Calculated properties

Task: estimate the PET-MAD-S 1.6+D3(BJ) (machine-learned potential) result for CsK2Br3 [P-3m1].
Answer: elastic stiffness constant C44 13.20 GPa, Poisson's ratio (Voigt–Reuss–Hill average) 0.273, vL (polycrystal) 2.794 km/s, polycrystalline transverse sound velocity 1.562 km/s and θD from the mean sound velocity 152.9 K

Task: estimate the MACE-MPA-0 (machine-learned potential) result for rhombohedral Rb3SbTe3 [R3m, no. 160].
Answer: elastic stiffness constant C44 5.27 GPa, Poisson's ratio (Voigt–Reuss–Hill average) 0.276, vL (polycrystal) 2.096 km/s, polycrystalline transverse sound velocity 1.166 km/s and θD from the mean sound velocity 108.5 K

Q: What does SevenNet-0 (machine-learned potential) give for tetragonal Cu3PSe4 [I-42m, no. 121]?
A: The elastic stiffness constant C44 is 20.27 GPa, the Poisson's ratio (Voigt–Reuss–Hill average) is 0.390, the vL (polycrystal) is 3.963 km/s, the polycrystalline transverse sound velocity is 1.684 km/s and the θD from the mean sound velocity is 205.5 K.

Q: What does LDA give for MgHg3S4 [P3m1]?
A: The elastic stiffness constant C44 is 13.89 GPa, the Poisson's ratio (Voigt–Reuss–Hill average) is 0.385, the vL (polycrystal) is 3.635 km/s, the polycrystalline transverse sound velocity is 1.572 km/s and the θD from the mean sound velocity is 183.6 K.

Task: estimate the PET-OMat-S (machine-learned potential) result for tetragonal TiGaSb [P4/nmm, no. 129].
Answer: elastic stiffness constant C44 40.87 GPa, Poisson's ratio (Voigt–Reuss–Hill average) 0.298, vL (polycrystal) 4.513 km/s, polycrystalline transverse sound velocity 2.420 km/s and θD from the mean sound velocity 299.2 K

Q: What does PET-OMAD-S (machine-learned potential) give for tetragonal Cd2AsBr [I-42d, no. 122]?
A: The elastic stiffness constant C44 is 14.08 GPa and the Poisson's ratio (Voigt–Reuss–Hill average) is 0.369.

Q: What does PET-OMat-S (machine-learned potential) give for hexagonal VZn3 [P6_3/mmc, no. 194]?
A: The elastic stiffness constant C44 is 38.21 GPa, the Poisson's ratio (Voigt–Reuss–Hill average) is 0.319, the vL (polycrystal) is 4.967 km/s, the polycrystalline transverse sound velocity is 2.559 km/s and the θD from the mean sound velocity is 352.4 K.

Q: What does MACE-MPA-0 (machine-learned potential) give for tetragonal AgNi2Co3 [P4/mmm, no. 123]?
A: The elastic stiffness constant C44 is 98.60 GPa, the Poisson's ratio (Voigt–Reuss–Hill average) is 0.298, the vL (polycrystal) is 5.633 km/s, the polycrystalline transverse sound velocity is 3.019 km/s and the θD from the mean sound velocity is 436.3 K.

Q: What does PET-OMat-S (machine-learned potential) give for tetragonal FeIr2Rh [I-4m2, no. 119]?
A: The elastic stiffness constant C44 is 233.1 GPa, the Poisson's ratio (Voigt–Reuss–Hill average) is 0.168, the vL (polycrystal) is 5.168 km/s, the polycrystalline transverse sound velocity is 3.264 km/s and the θD from the mean sound velocity is 450.3 K.

Q: What does PET-OMAD-S (machine-learned potential) give for beta-SrBr2 [Fm-3m, no. 225]?
A: The elastic stiffness constant C44 is 6.17 GPa, the highest Γ-point phonon frequency of the simulation cell is 132.9 1/cm, the Poisson's ratio (Voigt–Reuss–Hill average) is 0.341, the vL (polycrystal) is 3.257 km/s, the polycrystalline transverse sound velocity is 1.602 km/s and the θD from the mean sound velocity is 167.8 K.

Task: estimate the PET-OMat-S (machine-learned potential) result for kesterite Ag2ZnSiS4.
Answer: elastic stiffness constant C44 24.80 GPa, Poisson's ratio (Voigt–Reuss–Hill average) 0.348, vL (polycrystal) 4.568 km/s, polycrystalline transverse sound velocity 2.204 km/s and θD from the mean sound velocity 266.1 K

Task: estimate the PET-OMat-S+D3(BJ) (machine-learned potential) result for rhombohedral MgCd6Se6Te [R3m, no. 160].
Answer: elastic stiffness constant C44 11.44 GPa, Poisson's ratio (Voigt–Reuss–Hill average) 0.372, vL (polycrystal) 3.519 km/s, polycrystalline transverse sound velocity 1.589 km/s and θD from the mean sound velocity 173.2 K

Q: What does GGA-PBEsol give for cubic TaPtAl [F-43m, no. 216]?
A: The elastic stiffness constant C44 is 101.2 GPa, the Poisson's ratio (Voigt–Reuss–Hill average) is 0.307, the vL (polycrystal) is 4.948 km/s, the polycrystalline transverse sound velocity is 2.612 km/s and the θD from the mean sound velocity is 331.4 K.

Task: estimate the PET-OMat-S (machine-learned potential) result for tetragonal BeCu2PbTe4 [I-4, no. 82].
Answer: elastic stiffness constant C44 22.01 GPa, Poisson's ratio (Voigt–Reuss–Hill average) 0.338, vL (polycrystal) 3.332 km/s, polycrystalline transverse sound velocity 1.648 km/s and θD from the mean sound velocity 180.7 K

Task: estimate the PET-OMAD-S (machine-learned potential) result for tetragonal NaLiGa2S4 [I-4, no. 82].
Answer: elastic stiffness constant C44 22.88 GPa, Poisson's ratio (Voigt–Reuss–Hill average) 0.333, vL (polycrystal) 4.549 km/s, polycrystalline transverse sound velocity 2.278 km/s and θD from the mean sound velocity 273.9 K

Q: What does PET-OMat-S (machine-learned potential) give for CaNiZnAl2 [I4mm]?
A: The elastic stiffness constant C44 is 37.37 GPa, the Poisson's ratio (Voigt–Reuss–Hill average) is 0.315, the vL (polycrystal) is 5.254 km/s, the polycrystalline transverse sound velocity is 2.732 km/s and the θD from the mean sound velocity is 345.8 K.

Q: What does PET-OMat-S (machine-learned potential) give for tetragonal ZnYSn2 [I4/mmm, no. 139]?
A: The elastic stiffness constant C44 is 37.12 GPa, the Poisson's ratio (Voigt–Reuss–Hill average) is 0.248, the vL (polycrystal) is 3.960 km/s, the polycrystalline transverse sound velocity is 2.294 km/s and the θD from the mean sound velocity is 264.3 K.

Q: What does PET-OMAD-S (machine-learned potential) give for TiVCu2Ge4 [P4mm]?
A: The elastic stiffness constant C44 is 83.72 GPa, the Poisson's ratio (Voigt–Reuss–Hill average) is 0.282, the vL (polycrystal) is 5.334 km/s, the polycrystalline transverse sound velocity is 2.937 km/s and the θD from the mean sound velocity is 403.4 K.

Task: estimate the PET-OMAD-S (machine-learned potential) result for rhombohedral Na2InBiI6 [R3, no. 146].
Answer: elastic stiffness constant C44 5.97 GPa, Poisson's ratio (Voigt–Reuss–Hill average) 0.367, vL (polycrystal) 2.011 km/s, polycrystalline transverse sound velocity 0.921 km/s and θD from the mean sound velocity 89.97 K

Task: estimate the MACE-MPA-0 (machine-learned potential) result for tetragonal Rh2PtInB [P4/mmm, no. 123].
Answer: elastic stiffness constant C44 23.90 GPa, Poisson's ratio (Voigt–Reuss–Hill average) 0.375, vL (polycrystal) 4.663 km/s, polycrystalline transverse sound velocity 2.085 km/s and θD from the mean sound velocity 287.6 K

Task: estimate the PET-OMat-S (machine-learned potential) result for tetragonal CaAl2S4 [I422, no. 97].
Answer: elastic stiffness constant C44 22.96 GPa, Poisson's ratio (Voigt–Reuss–Hill average) 0.270, vL (polycrystal) 5.371 km/s, polycrystalline transverse sound velocity 3.015 km/s and θD from the mean sound velocity 354.9 K

Task: estimate the PET-OMat-S (machine-learned potential) result for hexagonal NaAlBiH [P6_3mc, no. 186].
Answer: elastic stiffness constant C44 8.22 GPa, Poisson's ratio (Voigt–Reuss–Hill average) 0.287, vL (polycrystal) 2.775 km/s, polycrystalline transverse sound velocity 1.516 km/s and θD from the mean sound velocity 173.6 K

Q: What does GGA-PBEsol give for cubic Ba2NiSeO6 [Fm-3m, no. 225] (remark: not the ground state)?
A: The elastic stiffness constant C44 is 99.15 GPa, the max. atomic spin moment ms is 1.485 Bohr magnetons, the Poisson's ratio (Voigt–Reuss–Hill average) is 0.297, the vL (polycrystal) is 5.732 km/s, the polycrystalline transverse sound velocity is 3.082 km/s and the θD from the mean sound velocity is 443.6 K.

Task: estimate the PET-OMAD-S (machine-learned potential) result for tetragonal Mg2Pt4Ag2B [I4/mmm, no. 139].
Answer: elastic stiffness constant C44 23.92 GPa, Poisson's ratio (Voigt–Reuss–Hill average) 0.399, vL (polycrystal) 3.928 km/s, polycrystalline transverse sound velocity 1.613 km/s and θD from the mean sound velocity 220.6 K

Task: estimate the PET-OMat-S (machine-learned potential) result for rhombohedral Ca2Co3Au [R-3m, no. 166].
Answer: elastic stiffness constant C44 38.89 GPa, Poisson's ratio (Voigt–Reuss–Hill average) 0.299, vL (polycrystal) 4.276 km/s, polycrystalline transverse sound velocity 2.288 km/s and θD from the mean sound velocity 295.7 K

Q: What does PET-OMat-S (machine-learned potential) give for tetragonal MgCdGe2As4 [I-4, no. 82]?
A: The elastic stiffness constant C44 is 33.58 GPa, the Poisson's ratio (Voigt–Reuss–Hill average) is 0.280, the vL (polycrystal) is 4.263 km/s, the polycrystalline transverse sound velocity is 2.356 km/s and the θD from the mean sound velocity is 264.0 K.

Q: What does GGA-PBEsol give for CaAl2As2 [R-3m]?
A: The elastic stiffness constant C44 is 37.33 GPa, the Poisson's ratio (Voigt–Reuss–Hill average) is 0.238, the vL (polycrystal) is 5.692 km/s, the polycrystalline transverse sound velocity is 3.337 km/s and the θD from the mean sound velocity is 387.4 K.

Task: estimate the PET-OMAD-S (machine-learned potential) result for O3-NaScO2 [R-3m, no. 166].
Answer: elastic stiffness constant C44 47.92 GPa, Poisson's ratio (Voigt–Reuss–Hill average) 0.218, vL (polycrystal) 7.507 km/s, polycrystalline transverse sound velocity 4.507 km/s and θD from the mean sound velocity 655.5 K

Task: estimate the PET-OMat-S (machine-learned potential) result for tetragonal NbTi2Ru [P4/mmm, no. 123].
Answer: elastic stiffness constant C44 67.03 GPa, Poisson's ratio (Voigt–Reuss–Hill average) 0.338, vL (polycrystal) 5.669 km/s, polycrystalline transverse sound velocity 2.802 km/s and θD from the mean sound velocity 370.5 K

Q: What does PET-OMat-S (machine-learned potential) give for hexagonal ZnSc4C2S [P-6m2, no. 187]?
A: The elastic stiffness constant C44 is 38.56 GPa, the Poisson's ratio (Voigt–Reuss–Hill average) is 0.232, the vL (polycrystal) is 6.335 km/s, the polycrystalline transverse sound velocity is 3.742 km/s and the θD from the mean sound velocity is 484.7 K.

Q: What does PET-OMAD-S (machine-learned potential) give for hexagonal AuAg [P-6m2, no. 187]?
A: The elastic stiffness constant C44 is 33.87 GPa, the Poisson's ratio (Voigt–Reuss–Hill average) is 0.381, the vL (polycrystal) is 3.533 km/s, the polycrystalline transverse sound velocity is 1.550 km/s and the θD from the mean sound velocity is 203.6 K.

Q: What does PET-OMAD-S (machine-learned potential) give for tetragonal Cu5AuIn2 [I4/mmm, no. 139]?
A: The elastic stiffness constant C44 is 56.11 GPa, the Poisson's ratio (Voigt–Reuss–Hill average) is 0.357, the vL (polycrystal) is 3.984 km/s, the polycrystalline transverse sound velocity is 1.878 km/s and the θD from the mean sound velocity is 258.6 K.